Calculations on ZnCl2_ads on ruthenium (0001) with rev-vdW-DF2 (remark: some starts fell apart, so it may be short-lived) yield a d_min(Zn–Ru), adsorbate Zn to surface Ru of 2.57 Å, a d_min(Cl–Ru), adsorbate Cl to surface Ru of 2.51 Å and a longest Zn–Cl bond in the adsorbed species of 2.38 Å.